Relaxed structures from a DFT study of Mn on Ga's site at the Ga core of the perfect 60° dislocation in GaAs (F-43m)

They can include metastable forms and reference structures, such as a clean host or a free molecule. Learned potentials proposed many of the starting structures, and made any amorphous part.

The defect in the dipole's cell (As288Ga287Mn, charge +2, net moment 4 μB), relaxed in r2SCAN:
576
Lattice="18.9511 -19.7375 -0.8986 22.6495 19.7375 0.508 0 0 16.0337" pbc="T T T"
As 24.884 -0.331 -0.202
Mn 27.187 0.552 -0.196
As 23.058 -3.65 0.011
Ga 18.342 -2.872 -0.007
Ga 25.393 -2.807 0.028
Ga 23.211 -6.136 0.141
As 16.1 -3.749 0.081
As 20.64 -16.857 0.209
Ga 23.021 -16.021 0.206
As 23.189 -13.554 0.236
As 25.61 -10.27 0.232
Ga 20.942 -9.433 0.221
As 20.895 -6.963 0.16
As 27.966 -6.92 0.21
Ga 16.273 -6.19 0.219
As 30.343 -3.444 0.204
Ga 16.115 -16.033 0.263
As 16.277 -13.577 0.327
Ga 25.555 -12.762 0.252
Ga 18.583 -12.731 0.264
As 18.634 -10.271 0.266
Ga 27.959 -9.438 0.273
Ga 30.31 -5.995 0.276
Ga 14.069 -9.483 0.384
As 14.015 -7.059 0.388
Ga 11.647 -3.013 0.409
As 11.138 -0.641 0.384
As 11.783 -10.296 0.512
Ga 32.865 -2.753 0.497
Ga 9.477 -6.369 0.619
As 7.164 -7.053 0.726
As 9.473 -3.987 0.75
As 40.425 -0.434 0.664
As 33.489 -0.325 0.729
Ga 35.9 0.442 0.689
As 36.452 2.867 0.835
Ga 5.174 -2.854 0.879
Ga 1.194 0.444 1.047
Ga 32.112 3.948 0.998
Ga 34.435 7.034 0.958
As 5.708 -0.438 1.073
Ga 8.132 0.336 1.069
As 8.819 2.746 1.139
As 29.875 3.073 1.142
As 32.122 6.339 1.06
Ga 27.56 7.067 1.237
Ga 29.813 10.276 1.164
Ga 11.356 3.453 1.268
As 11.314 6.002 1.253
Ga 13.651 6.921 1.33
As 13.659 9.44 1.278
As 27.522 9.489 1.256
Ga 25.334 13.59 1.34
Ga 25.436 3.745 1.402
As 18.402 6.153 1.411
As 25.306 6.193 1.356
Ga 20.708 6.984 1.406
As 20.668 9.446 1.377
Ga 16.002 10.268 1.351
Ga 22.971 10.283 1.351
As 23.029 12.741 1.381
As 16.066 12.757 1.357
Ga 18.424 13.556 1.396
As 25.508 16.042 1.423
As 14.447 -0.538 1.545
As 16.251 2.836 1.466
As 23.197 2.871 1.518
Ga 18.554 3.688 1.497
As 18.624 16.021 1.459
Ga 20.995 16.864 1.465
Ga 16.679 0.391 1.671
Ga 23.626 0.433 1.747
As 28.307 -0.459 1.842
As 21.365 -0.43 1.759
As 19.529 -3.705 2.018
Ga 21.811 -2.868 1.986
As 26.632 -3.658 2.078
Ga 14.934 -2.921 2.065
Ga 30.258 0.867 2.086
Ga 19.53 -16.019 2.219
Ga 22.04 -12.728 2.239
As 22.097 -10.261 2.228
Ga 24.428 -9.448 2.224
As 17.428 -7.006 2.224
As 24.396 -6.97 2.162
Ga 19.71 -6.161 2.156
Ga 26.725 -6.137 2.189
Ga 29.001 -2.807 2.186
As 17.192 -16.882 2.257
As 19.709 -13.56 2.262
Ga 15.18 -12.728 2.343
As 29.12 -10.319 2.297
Ga 17.489 -9.454 2.274
As 31.481 -6.894 2.313
As 15.203 -10.292 2.374
Ga 12.875 -6.264 2.408
As 12.749 -3.852 2.395
Ga 10.639 -9.524 2.538
Ga 33.856 -6.128 2.456
As 34.017 -3.642 2.506
As 10.617 -7.125 2.598
Ga 36.448 -2.865 2.567
As 36.963 -0.431 2.683
Ga 39.344 0.421 2.673
Ga 6.077 -6.208 2.753
Ga 8.465 -3.089 2.793
Ga 32.579 0.724 2.782
As 6.164 -3.777 2.86
Ga 35.452 3.789 2.855
As 35.538 6.21 2.944
As 2.269 -0.412 3.046
As 33.159 3.082 2.977
As 9.047 -0.723 3.096
Ga 4.647 0.44 3.075
As 5.2 2.866 3.107
Ga 7.65 3.624 3.137
Ga 30.993 7.107 3.086
As 30.965 9.509 3.146
Ga 28.754 3.89 3.163
As 7.758 6.115 3.163
As 28.714 6.3 3.225
Ga 10.139 6.891 3.236
As 12.666 2.707 3.311
As 24.112 9.457 3.348
Ga 12.49 10.315 3.262
Ga 26.395 10.302 3.277
As 26.429 12.739 3.328
Ga 13.149 0.241 3.428
As 26.594 2.889 3.409
Ga 14.987 3.637 3.427
As 14.877 6.121 3.358
As 21.877 6.164 3.417
Ga 17.204 6.966 3.401
Ga 24.157 7.007 3.365
As 17.179 9.443 3.364
Ga 19.507 10.264 3.381
As 19.573 12.731 3.399
Ga 21.901 13.566 3.393
Ga 24.434 16.892 3.44
As 19.76 2.861 3.529
Ga 22.035 3.709 3.506
As 22.1 16.026 3.461
As 17.9 -0.44 3.723
Ga 20.164 0.417 3.724
Ga 27.068 0.468 3.743
As 24.83 -0.433 3.791
As 23.022 -3.704 4.021
Ga 18.344 -2.873 4
Ga 25.334 -2.871 4.026
Ga 23.189 -6.168 4.15
As 16.101 -3.748 4.088
As 20.639 -16.858 4.217
Ga 23.02 -16.022 4.213
As 23.188 -13.555 4.244
As 25.608 -10.272 4.24
Ga 20.932 -9.449 4.23
As 20.879 -6.987 4.169
As 27.964 -6.924 4.22
Ga 16.274 -6.19 4.227
As 30.362 -3.473 4.237
Ga 16.112 -16.036 4.271
As 16.273 -13.581 4.335
Ga 25.554 -12.762 4.26
Ga 18.579 -12.738 4.272
As 18.626 -10.281 4.275
Ga 27.957 -9.441 4.282
Ga 30.313 -6.016 4.298
Ga 14.072 -9.48 4.392
As 14.016 -7.057 4.396
Ga 11.647 -3.013 4.417
As 11.138 -0.64 4.39
As 11.787 -10.29 4.521
Ga 32.886 -2.754 4.51
Ga 9.478 -6.368 4.627
As 7.165 -7.053 4.734
As 40.422 -0.432 4.67
As 33.499 -0.326 4.747
Ga 35.906 0.44 4.7
As 9.474 -3.986 4.759
As 36.449 2.866 4.843
Ga 5.174 -2.854 4.887
Ga 32.133 3.964 5.016
Ga 34.442 7.041 4.968
As 5.707 -0.438 5.081
Ga 8.131 0.336 5.077
Ga 1.192 0.444 5.053
As 8.818 2.746 5.147
As 32.129 6.352 5.07
As 29.898 3.103 5.154
Ga 27.563 7.068 5.247
Ga 29.816 10.277 5.171
Ga 11.355 3.453 5.276
As 11.313 6.002 5.261
Ga 13.65 6.921 5.338
As 13.658 9.44 5.287
As 27.524 9.49 5.266
Ga 25.334 13.59 5.347
Ga 25.453 3.729 5.411
As 18.402 6.153 5.42
As 25.314 6.179 5.359
Ga 20.707 6.984 5.416
As 20.668 9.446 5.386
Ga 16.001 10.268 5.359
Ga 22.972 10.282 5.359
As 23.03 12.74 5.388
As 16.066 12.757 5.365
Ga 18.424 13.557 5.404
As 25.508 16.042 5.43
As 16.25 2.835 5.476
As 23.211 2.858 5.518
Ga 18.552 3.687 5.507
As 18.623 16.023 5.466
Ga 20.994 16.866 5.472
As 14.447 -0.538 5.554
Ga 16.679 0.39 5.681
As 21.367 -0.437 5.766
As 28.277 -0.367 5.812
Ga 23.629 0.417 5.751
As 19.521 -3.711 6.029
Ga 21.803 -2.879 5.994
As 26.61 -3.659 6.079
Ga 14.935 -2.921 6.073
Ga 28.958 -2.78 6.148
Ga 30.268 0.9 6.087
Ga 19.529 -16.021 6.227
Ga 22.039 -12.731 6.249
As 22.095 -10.265 6.237
Ga 24.427 -9.451 6.234
As 17.425 -7.009 6.234
As 24.393 -6.975 6.171
Ga 19.706 -6.168 6.165
Ga 26.724 -6.139 6.199
As 17.191 -16.882 6.266
As 19.708 -13.562 6.271
As 29.119 -10.321 6.306
Ga 17.487 -9.457 6.283
As 31.484 -6.903 6.329
Ga 15.18 -12.729 6.352
As 15.202 -10.294 6.383
Ga 12.875 -6.264 6.416
As 12.75 -3.852 6.403
Ga 10.641 -9.522 6.546
Ga 33.859 -6.13 6.466
As 34.022 -3.644 6.521
As 10.617 -7.123 6.607
Ga 36.452 -2.866 6.578
As 36.966 -0.432 6.695
Ga 39.345 0.42 6.683
Ga 6.077 -6.207 6.761
Ga 8.465 -3.088 6.802
Ga 32.571 0.724 6.795
As 6.164 -3.776 6.868
Ga 35.457 3.789 6.867
As 33.168 3.081 6.99
As 35.539 6.211 6.953
As 9.047 -0.722 7.105
As 2.269 -0.412 7.053
Ga 4.646 0.44 7.082
As 5.2 2.866 7.115
Ga 7.649 3.624 7.146
Ga 30.996 7.112 7.097
Ga 28.763 3.897 7.178
As 7.758 6.114 7.171
As 28.717 6.306 7.237
Ga 10.138 6.889 7.245
As 30.966 9.513 7.155
As 12.665 2.706 7.32
Ga 12.491 10.308 7.274
Ga 26.394 10.304 7.284
As 26.429 12.741 7.336
Ga 13.15 0.241 7.439
As 26.597 2.908 7.431
Ga 14.985 3.636 7.435
As 14.876 6.12 7.366
As 21.88 6.159 7.422
Ga 17.202 6.966 7.409
Ga 24.162 7.002 7.366
As 17.179 9.443 7.371
As 24.113 9.454 7.354
Ga 19.506 10.265 7.388
As 19.574 12.732 7.406
Ga 21.901 13.568 7.399
Ga 24.435 16.892 7.447
As 19.766 2.859 7.534
Ga 22.043 3.702 7.505
As 22.101 16.027 7.467
As 17.901 -0.441 7.732
Ga 20.165 0.412 7.729
As 24.826 -0.432 7.801
Ga 27.05 0.493 7.752
As 23.019 -3.705 8.03
Ga 18.34 -2.875 8.01
Ga 25.33 -2.869 8.039
As 16.098 -3.749 8.098
As 20.639 -16.858 8.226
Ga 23.02 -16.022 8.222
As 25.609 -10.272 8.249
Ga 20.932 -9.449 8.239
As 20.878 -6.987 8.178
As 27.962 -6.922 8.229
Ga 16.273 -6.191 8.236
Ga 23.188 -6.169 8.158
As 30.343 -3.444 8.219
Ga 16.114 -16.036 8.282
As 16.274 -13.581 8.345
As 23.188 -13.555 8.253
Ga 25.554 -12.763 8.269
Ga 18.579 -12.739 8.281
As 18.626 -10.282 8.284
Ga 27.957 -9.441 8.291
Ga 30.306 -6.001 8.297
Ga 14.071 -9.481 8.401
As 14.015 -7.058 8.405
Ga 11.648 -3.013 8.426
As 11.138 -0.641 8.398
As 11.787 -10.29 8.53
Ga 32.879 -2.746 8.515
Ga 9.478 -6.367 8.636
As 7.165 -7.05 8.743
As 40.427 -0.434 8.678
Ga 35.906 0.44 8.71
As 9.474 -3.985 8.767
As 33.499 -0.322 8.756
Ga 5.174 -2.853 8.895
As 36.453 2.865 8.855
Ga 32.135 3.964 9.025
Ga 34.442 7.041 8.977
As 5.705 -0.437 9.09
Ga 8.129 0.336 9.086
Ga 1.195 0.443 9.062
As 32.13 6.352 9.08
As 8.817 2.746 9.156
As 29.901 3.102 9.166
Ga 29.816 10.279 9.18
Ga 11.354 3.452 9.285
As 11.313 6.001 9.27
Ga 13.65 6.918 9.347
Ga 27.56 7.075 9.255
As 13.66 9.436 9.297
As 27.522 9.496 9.273
Ga 25.451 3.739 9.43
As 18.401 6.153 9.425
As 25.311 6.187 9.368
Ga 20.706 6.985 9.418
As 20.668 9.447 9.391
Ga 16.003 10.266 9.368
Ga 22.971 10.286 9.361
As 23.029 12.743 9.394
As 16.069 12.754 9.373
Ga 18.426 13.555 9.413
Ga 25.334 13.59 9.355
As 25.508 16.043 9.439
As 16.25 2.835 9.482
As 23.211 2.861 9.526
Ga 18.552 3.687 9.51
As 18.628 16.021 9.475
Ga 20.998 16.865 9.481
As 14.449 -0.537 9.563
Ga 16.681 0.39 9.69
As 21.368 -0.435 9.774
As 28.275 -0.362 9.796
Ga 23.628 0.422 9.764
As 19.521 -3.711 10.037
Ga 21.803 -2.877 10.004
As 26.61 -3.655 10.089
Ga 14.935 -2.921 10.084
Ga 30.267 0.897 10.104
Ga 19.531 -16.02 10.236
As 22.096 -10.264 10.246
Ga 24.428 -9.449 10.243
As 17.424 -7.009 10.242
As 24.394 -6.972 10.179
Ga 19.705 -6.167 10.173
Ga 26.723 -6.135 10.208
Ga 28.959 -2.774 10.151
As 17.195 -16.882 10.275
As 19.709 -13.561 10.28
Ga 22.04 -12.73 10.257
As 29.119 -10.319 10.315
Ga 17.487 -9.457 10.292
As 31.484 -6.898 10.327
Ga 15.179 -12.729 10.361
As 15.201 -10.294 10.393
Ga 12.875 -6.264 10.425
As 12.75 -3.852 10.412
Ga 33.859 -6.129 10.471
As 34.024 -3.644 10.522
Ga 10.64 -9.522 10.555
As 10.617 -7.123 10.615
Ga 36.455 -2.866 10.583
As 36.976 -0.434 10.699
Ga 39.351 0.42 10.689
Ga 6.077 -6.207 10.77
Ga 8.464 -3.089 10.81
Ga 32.574 0.722 10.808
As 6.163 -3.776 10.877
Ga 35.455 3.788 10.877
As 33.165 3.081 11.002
As 35.538 6.21 10.963
As 9.047 -0.723 11.112
As 2.268 -0.411 11.063
Ga 4.646 0.44 11.092
As 5.199 2.867 11.124
Ga 30.994 7.112 11.106
Ga 7.649 3.624 11.155
Ga 28.759 3.904 11.183
As 7.758 6.115 11.18
As 28.714 6.311 11.243
As 30.966 9.513 11.164
As 12.666 2.706 11.328
Ga 10.138 6.891 11.254
Ga 12.491 10.312 11.278
Ga 26.394 10.305 11.293
As 26.429 12.742 11.345
Ga 13.148 0.24 11.446
As 26.595 2.91 11.441
Ga 14.987 3.636 11.444
As 14.877 6.12 11.375
As 21.875 6.166 11.426
Ga 17.204 6.965 11.417
Ga 24.151 7.02 11.364
As 17.18 9.442 11.381
As 24.108 9.467 11.359
Ga 19.508 10.264 11.396
As 19.575 12.731 11.415
Ga 21.902 13.567 11.408
As 19.759 2.86 11.539
Ga 22.032 3.71 11.505
As 22.102 16.026 11.478
Ga 24.435 16.892 11.456
As 17.906 -0.44 11.743
Ga 20.171 0.417 11.739
As 24.832 -0.422 11.812
Ga 27.065 0.489 11.758
As 23.023 -3.699 12.038
Ga 18.343 -2.873 12.02
Ga 25.333 -2.859 12.05
As 16.101 -3.748 12.108
As 20.64 -16.857 12.235
Ga 23.021 -16.021 12.232
Ga 20.933 -9.446 12.247
As 20.88 -6.984 12.186
As 27.965 -6.917 12.237
Ga 16.274 -6.19 12.246
Ga 23.19 -6.163 12.166
As 30.357 -3.454 12.216
Ga 16.115 -16.036 12.289
As 23.188 -13.553 12.262
Ga 25.554 -12.76 12.279
Ga 18.58 -12.737 12.289
As 18.627 -10.28 12.292
As 25.609 -10.268 12.258
Ga 27.957 -9.437 12.3
Ga 30.312 -6.002 12.299
As 16.275 -13.581 12.353
Ga 14.07 -9.482 12.41
As 14.016 -7.058 12.414
Ga 11.647 -3.014 12.435
As 11.137 -0.642 12.407
As 11.784 -10.292 12.539
Ga 32.885 -2.751 12.518
Ga 9.477 -6.369 12.645
As 40.424 -0.433 12.689
Ga 35.917 0.436 12.713
As 7.164 -7.051 12.752
As 9.473 -3.987 12.775
As 33.519 -0.33 12.758
Ga 5.174 -2.853 12.904
As 36.455 2.864 12.862
Ga 32.126 3.961 13.036
Ga 34.439 7.039 12.986
As 5.707 -0.437 13.099
Ga 8.132 0.335 13.094
Ga 1.194 0.444 13.072
As 32.125 6.35 13.089
As 8.818 2.746 13.165
As 29.891 3.097 13.169
Ga 29.814 10.278 13.189
Ga 11.355 3.453 13.293
As 11.314 6.002 13.278
Ga 27.561 7.072 13.266
As 13.659 9.44 13.304
As 27.522 9.494 13.284
Ga 25.427 3.785 13.413
As 18.402 6.152 13.435
As 25.299 6.218 13.365
Ga 13.651 6.921 13.355
Ga 20.707 6.984 13.429
As 20.668 9.446 13.402
Ga 16.003 10.268 13.376
Ga 22.971 10.284 13.374
As 23.03 12.741 13.405
As 16.067 12.757 13.382
Ga 18.425 13.556 13.421
Ga 25.334 13.59 13.364
As 25.508 16.043 13.448
As 16.25 2.835 13.491
As 23.199 2.876 13.522
Ga 18.553 3.687 13.52
As 18.625 16.022 13.485
Ga 20.996 16.865 13.49
As 14.446 -0.539 13.571
Ga 16.678 0.389 13.697
As 21.383 -0.422 13.787
As 28.285 -0.373 13.79
Ga 23.65 0.446 13.778
As 19.531 -3.701 14.047
Ga 21.813 -2.861 14.012
Ga 30.273 0.86 14.031
As 26.627 -3.64 14.093
Ga 14.933 -2.923 14.091
Ga 28.98 -2.759 14.138
Ga 19.531 -16.018 14.245
As 24.399 -6.963 14.187
Ga 19.711 -6.158 14.181
Ga 26.729 -6.125 14.217
As 17.194 -16.881 14.283
As 19.71 -13.558 14.288
Ga 22.042 -12.726 14.266
As 22.098 -10.258 14.254
As 29.121 -10.319 14.322
Ga 17.49 -9.453 14.3
Ga 24.43 -9.443 14.253
As 17.429 -7.004 14.251
As 31.482 -6.895 14.337
Ga 15.18 -12.728 14.368
As 15.204 -10.292 14.401
Ga 12.872 -6.268 14.434
As 12.748 -3.854 14.42
Ga 33.857 -6.127 14.481
As 34.017 -3.642 14.535
Ga 10.633 -9.53 14.564
As 10.613 -7.129 14.623
Ga 36.449 -2.866 14.594
As 36.969 -0.433 14.713
Ga 39.347 0.42 14.702
Ga 6.076 -6.208 14.778
Ga 8.464 -3.09 14.818
Ga 32.562 0.713 14.79
As 6.163 -3.777 14.885
Ga 35.451 3.786 14.881
As 33.164 3.07 15.005
As 35.538 6.209 14.97
As 9.048 -0.724 15.121
As 2.269 -0.412 15.071
Ga 4.647 0.44 15.101
As 5.2 2.867 15.133
Ga 30.981 7.095 15.114
Ga 7.65 3.624 15.163
Ga 28.718 3.851 15.185
As 7.759 6.115 15.188
As 30.957 9.502 15.172
As 12.666 2.707 15.336
As 28.699 6.278 15.251
Ga 10.139 6.891 15.261
Ga 12.491 10.315 15.287
Ga 26.394 10.305 15.303
As 26.508 2.909 15.408
As 14.877 6.121 15.383
As 21.876 6.163 15.44
Ga 17.204 6.965 15.426
Ga 24.155 7.011 15.387
As 17.18 9.443 15.389
As 24.11 9.461 15.373
Ga 19.507 10.264 15.406
As 19.574 12.731 15.424
As 26.428 12.741 15.354
Ga 21.901 13.566 15.418
Ga 13.148 0.241 15.453
Ga 14.987 3.637 15.452
Ga 22.038 3.707 15.521
As 22.101 16.026 15.486
Ga 24.435 16.892 15.465
As 19.762 2.862 15.551
As 17.902 -0.44 15.748
Ga 20.166 0.418 15.745
